{"compound": "In2CS", "space_group": "P-4m2", "method": "PBE0+SOC", "mean atomic volume [A^3/atom]": 20.6}
{"compound": "Ir1 Pt1 Ti1", "space_group": "P6₃/mmc", "system": "(112̄0) facet, 8.7-Å-thick slab", "method": "optB88-vdW", "remark": "doubtful: it includes the strain energy of another functional's geometry", "surface energy [J/m2]": 2.12}
{"compound": "hP12-tungsten diboride", "space_group": "P6₃/mmc", "system": "Bi_W, x_Bi = 25%", "method": "hybrid DFT (HSE06)", "DOS near EF (about ±0.4 eV) [states/eV per atom]": 0.201}
{"compound": "Ag1 Au1 S2", "space_group": "P2₁/c", "system": "V_Ag⁰, relative to the pure elements, supercell of 32 atoms", "method": "DFT-PBEsol", "defect formation enthalpy ΔHf [eV]": 0.78}
{"compound": "Hf3 S4 Te2", "space_group": "P3m1", "method": "DFT (LDA)", "DOS near EF (about ±0.4 eV) [states/eV per atom]": 0.233}
{"compound": "ordered Ta₀.₅Nb₀.₅C", "space_group": "P6̄m2", "method": "hybrid DFT (HSE06)", "remark": "doubtful: the k-mesh, or the interpolation on it, may be too coarse", "DOS near EF (about ±0.4 eV) [states/eV per atom]": 0.315}
{"compound": "Ca1 Ga1 La1 Si1", "space_group": "Amm2", "system": "Siᵢ⁰, 28 atoms per supercell", "method": "hybrid DFT (HSE06)", "DOS near EF (about ±0.4 eV) [states/eV per atom]": 0.331}
{"compound": "Cr1 N6 Ti5", "space_group": "C2/m", "method": "DFT (r2SCAN)", "remark": "not the ground state; doubtful; without LO-TO splitting", "highest-frequency Γ mode without LO–TO splitting [cm⁻¹]": 624}
{"compound": "Al1 In1 P1 Sb1", "space_group": "P3m1", "method": "hybrid DFT (HSE06)", "average electron effective mass [m_e]": 0.14}
{"compound": "Hf6NO", "space_group": "P-31c", "system": "S substituting for N, 1 in 4", "method": "hybrid DFT (HSE06)", "DOS near EF (about ±0.4 eV) [states/eV per atom]": 0.391}
{"compound": "Cu1 Ga4 Ir3 Sr2", "space_group": "P4̄m2", "method": "DFT (LDA)", "DOS near EF (about ±0.4 eV) [states/eV per atom]": 0.461}
{"compound": "rock-salt SnTe", "space_group": "Fm-3m", "system": "S substituting for Te, 12.5% S", "method": "hybrid DFT (HSE06)", "remark": "doubtful: the cells may differ in a second way, such as a distortion that only some of them made, so their differences needn't come from the stated change", "computed ε(lowest unoccupied) − ε(highest occupied) [eV]": 0.165}